Simulation summary

Q: What does DFT-PBEsol give for Mg2Ga (R32)?
A: The density of states within about 0.2 eV of the Fermi energy is 0.361 states/eV per atom.

Task: estimate the hybrid DFT (HSE06) result for the (10-10) surface of La6InSn2 (P-62m) (15.0 Å film).
Answer: density of states within about 0.2 eV of the Fermi energy 1.173 states/eV per atom

Task: estimate the DFT (r2SCAN) result for the (110) surface of tetragonal WTiN (I4₁md, no. 109) (thickness t = 4.5 Å).
Answer: density of states within about 0.2 eV of the Fermi energy 0.846 states/eV per atom

Q: What does DFT (r2SCAN) give for the (10-10) surface of MnIr3Al2 (P-3m1) (14.7 Å film)?
A: The density of states within about 0.2 eV of the Fermi energy is 0.342 states/eV per atom, the DOS spin polarization near E_F is 35.90 % and the largest single-site spin moment (m_max) is 3.788 μB.